DFT-HSE06 run on CaNb₂O₆ (calcium metaniobate) (space group #60) finished: magnetization M = 0.00 Bohr magnetons per atom
r2SCAN+rVV10 run on GaSe₂Ta₄Te₆ (space group #44) (remark: the magnetic order is undecided) finished: magnetization M = 0.08 Bohr magnetons per atom
DFT-r2SCAN run on S₂Sc₄Si (space group #36) finished: magnetization M = 0.00 Bohr magnetons per atom
DFT-HSE06 run on BeMgS₂ (space group #122) finished: magnetization M = 0.00 Bohr magnetons per atom
DFT-r2SCAN run on GeLiPr (space group #129) (remark: 4f moments left out) finished: magnetization M = 0.00 Bohr magnetons per atom
HSE06+D3 run on P₄Se₃ (tetraphosphorus triselenide) (space group #62) finished: magnetization M = 0.00 Bohr magnetons per atom
DFT-r2SCAN run on Ba₃Gd₂O₇ (space group #139) (remark: the magnetic order is undecided) finished: magnetization M = 1.00 Bohr magnetons per atom
DFT-PBEsol run on Co₂Ge₃Y₃ (space group #63) finished: magnetization M = 0.00 Bohr magnetons per atom
r2SCAN+U run on As₂Mg₅O₁₀ (space group #2) finished: magnetization M = 0.00 Bohr magnetons per atom
rev-vdW-DF2 run on AgCl₄Li (space group #15) finished: magnetization M = 0.00 Bohr magnetons per atom
DFT-r2SCAN run on Ni3Sn-type Ni₃Zr finished: magnetization M = 0.00 Bohr magnetons per atom
DFT-r2SCAN run on LaMnPN (space group P4/nmm) finished: magnetization M = 0.10 Bohr magnetons per atom
DFT-r2SCAN run on LiMgIn (space group P3m1) finished: magnetization M = 0.00 Bohr magnetons per atom
HSEsol run on S₄SiTl₄ (space group #9) finished: magnetization M = 0.00 Bohr magnetons per atom
DFT-r2SCAN run on AlZn₂Zr₂ (space group #65) finished: magnetization M = 0.00 Bohr magnetons per atom
DFT-r2SCAN run on AgF₅Mg₂ (space group #63) finished: magnetization M = 0.00 Bohr magnetons per atom
r2SCAN+rVV10 run on AgCdF₃ (space group #62) finished: magnetization M = 0.00 Bohr magnetons per atom
DFT-HSE06 run on SmScSe3 (space group Cmcm) (remark: 4f moments left out) finished: magnetization M = 0.00 Bohr magnetons per atom
DFT-r2SCAN run on GeNi₂Zr (space group #14) finished: magnetization M = 0.00 Bohr magnetons per atom
r2SCAN+D4 run on Sc4SbTe3 (space group P63/mmc) finished: magnetization M = 0.00 Bohr magnetons per atom
rev-vdW-DF2 run on Bi₈Te₃ (space group #166) finished: magnetization M = 0.00 Bohr magnetons per atom
DFT-PBEsol run on CeRu2Si2 (space group I4/mmm) (remark: the magnetic order is undecided) finished: magnetization M = 0.00 Bohr magnetons per atom
DFT-HSE06 run on Cu₂Se₃SiTeZn (space group #8) finished: magnetization M = 0.00 Bohr magnetons per atom
r2SCAN+rVV10 run on AlInSe₃ (space group #169) finished: magnetization M = 0.00 Bohr magnetons per atom